DFT results

| Crystal | Space group | System | Method | Remark | Result |
|---|---|---|---|---|---|
| K$_2$Na$_2$SeTe | P4mm | - | DFT (PBEsol) | - | long-wavelength refractive index (mean over directions) 2.049 |
| Ag$_2$Cu | I4/mcm | - | DFT (PBEsol) | - | volume 15.3 Å³/atom |
| Hf$_3$Fe$_2$Ni | P4/mmm | +1% [100] uniaxial strain | MACE-MPA-0 (machine-learned potential) | without LO-TO splitting | highest zone-center phonon 197 cm-1 |
| CsGaTe$_2$ | C2 | - | DFT (PBEsol) | - | hole mass (harmonic mean over directions) 0.540 m_e; shear modulus (Hill average) 4.29 GPa; Young's modulus (Hill average) 11.28 GPa; Poisson's ratio (Hill average) 0.316; longitudinal speed of sound in a polycrystal 1.954 km/s |